Computed values

With ωB97M-V/SMD//B3LYP-D4 with 12 explicit outer waters plus a DLPNO-CCSD(T) correction found without them, we obtain for the formation of [In(C3H2O4)(H2O)4]⁺ from [In(H2O)6]³⁺ and C3H2O4²⁻ in aqueous solution with release of 2 H2O (ligand, in any protonation state: malonate) (remark: the same calculation in ωB97M-V/SMD missed its lab check; the method's mean absolute error on like measurements is 2.3 log units) a binding constant expressed as log10 K at 25 °C of 11.3.
Calculations on substitutional I on one Si site 6.1 Å below the Si-terminated CoSi2(111) surface with rev-vdW-DF2 yield an I height above the topmost atoms of the clean surface of -5.91 Å, an I displacement from the ideal lattice site of 0.18 Å, a nearest I–Co separation of 2.41 Å, a nearest I–Si separation of 2.82 Å, a Bader effective charge of I of -0.03 e and a maximum atomic displacement d_max in the host of 0.29 Å.
With HSE06 on r²SCAN geometries, we obtain for an O atom (bonded to 1 In and 2 Ga; 3.22 Å from the defect) at interstitial H (charge -1; as a hydroxyl; nearest metals Zn at 2.4 Å, Zn at 2.5 Å, Zn at 2.8 Å, In at 2.9 Å and Ga at 2.9 Å) in a-InGaZnO (In:Ga:Zn = 1:3:2) (remark: such values missed their lab check; a learned potential made the glass; metals trap two of the electrons, and in HSE06 such forms are almost never as stable as charge +1) an oxygen-17 quadrupolar coupling C_Q of 6.39 MHz.
Calculations on the gas-phase dissociation SiCl(NHMe)⁻ → SiCl + NHMe⁻ with ωB97M-V//ωB97X-D3(BJ) (remark: not checked against measurements) yield a 0 K dissociation energy of 4.03 eV.
With r²SCAN-D4//ωB97X-D3(BJ), we obtain for the gas-phase ion-pair formation e⁻ + Mo(CO)3(CNMe) → Mo(CO)2(CNMe)⁻ + CO⁺ + e⁻ (CNMe: methyl isocyanide) (remark: not checked against measurements) a thermodynamic threshold energy at 0 K of 14.75 eV.
With transition-state theory on ωB97M-V//r²SCAN+rVV10, we obtain for the reaction [C6H6N]* + Mo(cht)(CO)3 → [C6H6N]Mo(cht)(CO)2* + CO (Mo(cht)(CO)3 = tricarbonyl(cycloheptatriene)molybdenum) at a full inhibitor layer of aniline (bound by aniline + OH* → C6H6N* + H2O; 4.5 per nm²), less one molecule per cell, on amorphous Al2O3 surface with an OH density of 7.2 nm⁻² (1.11 nm² supercell, gas pressure 10 Pa) (remark: not checked against measurements; a spectator ligand has slipped on or left its metal; from a constrained structure, not a true saddle; one patch of a glass that a learned potential made; the slab has a lower form; with estimated vibrations) a common logarithm of the net per-site reaction rate in s⁻¹ at 150 °C, competition from other reactions ignored of -17.6, a common logarithm of the net per-site reaction rate in s⁻¹ at 250 °C, competition from other reactions ignored of -14.7 and a common logarithm of the net per-site reaction rate in s⁻¹ at 350 °C, competition from other reactions ignored of -12.7.
Calculations on N on O's site in YAG (Y3Al5O12) in Ia-3d (in the growth that favours it most, with chemical potentials relative to the elements of -1.03 eV for N and -4.18 eV for O) with r²SCAN with HSE06 band edges (remark: an unsure finite-size correction; not checked against measurements) yield a formation energy (charge +5, Fermi level at VBM) of -3.61 eV and a formation energy (charge +4, Fermi level at VBM) of -3.46 eV.
Calculations on a substitutional In atom paired with a substitutional B atom in elemental silicon (charge 0, atom: Si with 3 Si at 2.33 to 2.36 Å and 1 In at 2.54 Å, 2.5 Å from the defect) with r²SCAN ΔSCF (remark: such values missed their lab check; the ground state's spin is unsure; one k-point can split like atoms by about 0.3 eV; the frozen core may make Si's shifts 10 to 20% too large) yield a change in silicon 2p binding energy from its perfect-crystal value of -0.59 eV, an initial-state term of ΔE_B(Si 2p) (defective minus perfect crystal) of -0.49 eV and a final-state contribution to the Si 2p core-level shift relative to the perfect crystal of -0.10 eV.
Calculations on the gas-phase reaction In(dmp) → In + dmp (dmp: 3-dimethylaminopropyl) with a collision-limit estimate on ωB97M(2)//PBE0-D3(BJ) (remark: not checked against measurements; spin-orbit coupling is treated only roughly) yield a log10 of the upper-bound first-order rate constant (s⁻¹) in the high-pressure limit at 200 °C of -10.0, a log10 of the upper-bound first-order rate constant (s⁻¹) in the high-pressure limit at 300 °C of -5.2 and a log10 of the upper-bound first-order rate constant (s⁻¹) in the high-pressure limit at 400 °C of -1.9.
With scalar-relativistic r²SCAN, we obtain for a two-atom system of uncharged Nb and Te in free space (lowest electronic state found, unrestricted calculation) a 2M_S at R = 0.8 Å of 1, a 2M_S at R = 0.9 Å of 1, a 2M_S at R = 1 Å of 1, a 2M_S at R = 1.1 Å of 1, a 2M_S at R = 1.2 Å of 1 and a 2M_S at R = 1.3 Å of 1.
Calculations on C2H2* → 2 CH* on B-precovered Rh(111) (23.8 B/nm²) (cell cross-section 1.01 nm^2) with harmonic transition-state theory on rev-vdW-DF2 (remark: this method missed its lab check on clean surfaces' barriers; the surface itself rearranges; the layer rearranges into a lower form than its reference; the layer has a lower arrangement that the search missed; counts from the reactant's rearranged layer; the top may be too high, as its layer is in a higher form than the reactant's) yield a decadic logarithm of the forward rate coefficient in s⁻¹ at 200 °C of 2.2, a decadic logarithm of the forward rate coefficient in s⁻¹ at 300 °C of 4.0, a decadic logarithm of the forward rate coefficient in s⁻¹ at 400 °C of 5.3 and a lg(k_rev/s⁻¹) at 300 °C, site-normalised, unit coverages of 1.8.
Calculations on V_O defect in amorphous In-Ga-Zn oxide, In/Ga/Zn = 10/1/1 (sample #3 (177 atoms), Fermi level at the CBM, relative to ½O2) with HSE06 (relaxed in HSE06) (remark: a learned potential made the glass; not checked against measurements) yield a min. E_f over sites (charge state 0) of 2.28 eV.
With ωB97X-D3(BJ), we obtain for gaseous SnCl2I⁻ (singlet, anion of: dichloroiodotin) a Hirshfeld charge on Sn of 0.14 e, a Hirshfeld atomic charge of each Cl of -0.38 e and a Hirshfeld charge on I of -0.38 e.
Calculations on WF6 on freestanding 1L-MoS2 (molecular adsorption, coverage 0.72 nm⁻²) with r²SCAN+rVV10 yield a surface distortion energy of 0.00 eV, an adsorbate contribution to the deformation energy of 0.00 eV, an interaction term of the adsorption energy, with adsorbate and surface in their deformed geometries of -0.29 eV and a change in nonlocal dispersion energy on adsorption of -0.22 eV.
Calculations on the gas-phase ion-pair formation e⁻ + Mg(OH)(OEt) → Mg(OEt)⁺ + OH⁻ + e⁻ with B2GP-PLYP-D3(BJ)//ωB97X-D3(BJ) (remark: not checked against measurements) yield a thermodynamic threshold energy at 0 K of 10.17 eV.
Calculations on an N atom (in C7H13HfN2; bonded to 2 C and Hf; accepting an H bond from N) of the adsorbed product of the step N-Hf(C5H5)(NMe2)2* + NH3 → N-Hf(C5H5)(NH2)(NMe2)* + HNMe2 (earlier: HfCp(NMe2)3 binds at N-H and loses NMe2 as HNMe2) on β-Si3N4(0001) (6.0 NH2/nm², 6.0 NH/nm²) (areal coverage of 0.67 per square nanometer) with PBEsol ΔSCF on r²SCAN+rVV10 geometries (remark: not checked against measurements; the product may have lower forms) yield a ΔE_B(N 1s) relative to N bound to one Hf and 2 C in gaseous (C5H5)Hf[N(CH3)2]3 of -1.19 eV.